Simulation summary

Within r2SCAN, cubic intermetallic MnAuSn (211) (No. 216) is found to have a surface energy of 1.06 J/m². Within r2SCAN, the (122) surface of Mn6Fe2Co (Amm2) is found to have a surface energy of 2.10 J/m². Within r2SCAN+rVV10, a (11$\bar{2}$0) slab of rhombohedral Bi$_{3}$InSe$_{6}$ (bismuth indium selenide) (No. 160) is found to have a surface energy of 0.58 J/m². A (221) slab of orthorhombic Mn$_{2}$FeGe$_{3}$ (manganese iron germanide) (No. 65) was studied in r2SCAN, where its surface energy equals 1.41 J/m². Within r2SCAN, a (130) slab of orthorhombic Ti$_{3}$N$_{2}$ (titanium nitride) (No. 71) is found to have a surface energy of 1.79 J/m². Within r2SCAN+rVV10, the (01-1) surface of Ag3Cu3P2S8 (P1) is found to have a surface energy of 0.34 J/m². Within r2SCAN, a (110) slab of orthorhombic NdCrB$_{4}$ (neodymium chromium boride) (No. 55) is found to have a surface energy of 2.52 J/m². Within r2SCAN+rVV10, monoclinic AgCuGa$_{2}$Te$_{2}$S$_{2}$ (001) (No. 5) is found to have a surface energy of 0.79 J/m². Within r2SCAN, orthorhombic CrVO$_{4}$ (011) is found to have a surface energy of 1.01 J/m². Within r2SCAN, the (301) surface of TbMnO3 (Pnma) (remark: may be polar) is found to have a surface energy of 1.34 J/m². Within r2SCAN, a (001) slab of orthorhombic Ti$_{2}$Si$_{3}$ (titanium silicide) (No. 69) is found to have a surface energy of 1.65 J/m². A (011) slab of orthorhombic La$_{2}$ThSe$_{5}$ (lanthanum thorium selenide) (No. 62) was studied in r2SCAN, where its surface energy equals 0.56 J/m². A (100) slab of cubic TlP (thallium phosphide) (No. 216) was studied in r2SCAN, where its surface energy equals 0.52 J/m². Within r2SCAN+rVV10, the (120) surface of AgCuGa2Te2Se2 (C2) is found to have a surface energy of 0.49 J/m². Within r2SCAN, a (10$\bar{1}$4) slab of rhombohedral La$_{2}$Pd$_{3}$Si (lanthanum palladium silicide) (No. 166) is found to have a surface energy of 1.04 J/m². Within r2SCAN, monoclinic intermetallic LiZn$_{3}$Ga (10$\bar{2}$) (No. 11) (remark: perhaps lowered by a distortion) is found to have a surface energy of 0.67 J/m². A (031) slab of orthorhombic RhBr$_{3}$ (rhodium bromide) (No. 62) was studied in r2SCAN+U+rVV10, where its surface energy equals 0.15 J/m². Within r2SCAN, the (110) surface of Mg5SeS4 (I4/mmm) is found to have a surface energy of 0.44 J/m². Within r2SCAN+D4, trigonal GeAs$_{4}$Te$_{7}$ (10$\bar{1}$3) (No. 164) is found to have a surface energy of 0.32 J/m². A (10$\bar{1}$3) slab of hexagonal VCrB$_{4}$ (vanadium chromium boride) (No. 191) was studied in r2SCAN, where its surface energy equals 2.50 J/m². A (011) slab of orthorhombic YRh$_{3}$Si$_{2}$ (yttrium rhodium silicide) (No. 74) was studied in r2SCAN, where its surface energy equals 2.12 J/m². Within r2SCAN, Ti$_{5}$Si$_{2}$C$_{3}$ MAX phase (10$\bar{1}$1) is found to have a surface energy of 2.33 J/m². The (0001) surface of Cr2Se3 (P-31c) was studied in r2SCAN, where its surface energy equals 0.62 J/m². cubic In$_{4}$Sb$_{3}$As (100) (No. 215) was studied in r2SCAN+rVV10, where its surface energy equals 0.68 J/m². Within r2SCAN, double perovskite Sr$_{2}$GdRuO$_{6}$ (010) is found to have a surface energy of 1.24 J/m². The (40-1) surface of Sc4Zn (C2/m) was studied in PBEsol, where its surface energy equals 1.34 J/m². Within r2SCAN, a (0001) slab of rhombohedral LiGdTe$_{2}$ (lithium gadolinium telluride) (No. 166) (remark: may be polar) is found to have a surface energy of 0.67 J/m². tetragonal intermetallic Nb$_{8}$Re (301) (No. 139) was studied in r2SCAN, where its surface energy equals 2.39 J/m². A (001) slab of orthorhombic ZrTi$_{3}$N (zirconium titanium nitride) (No. 63) was studied in r2SCAN, where its surface energy equals 1.99 J/m². The (10-11) surface of MgCd4O5 (P3m1) was studied in r2SCAN (remark: may be polar), where its surface energy equals 1.00 J/m². The (100) surface of Ba4InBi4 (P-43n) was studied in r2SCAN, where its surface energy equals 0.36 J/m². The (20-21) surface of MgHgIn (P-62m) was studied in r2SCAN, where its surface energy equals 0.51 J/m².